DFT results

NbTiMo$_2$ [No. 65] was studied in PBEsol, where its isotropic aggregate V$_S$ equals 2.794 km s⁻¹ and its θ$_D$^el equals 372.6 K.

Within PBE, zinc-blende CdS is found to have an isotropic aggregate V$_S$ of 1.949 km s⁻¹ and a θ$_D$^el of 220.2 K. Experiment gives CdS (P63mc) a transverse speed of sound of 1.8 km/s (300 K) and a Debye temperature of 210 K (300 K).

Within PBEsol, NaLiNb$_2$O$_6$ [No. 146] is found to have an isotropic aggregate V$_S$ of 2.996 km s⁻¹ and a θ$_D$^el of 436.5 K.

Within PBEsol, wurtzite BP [P63mc] (+1% uniaxial strain along [0001]) is found to have an isotropic aggregate V$_S$ of 7.375 km s⁻¹ and a θ$_D$^el of 1062 K. Experimentally, unstrained BP (F-43m) has a Debye temperature of 985 K.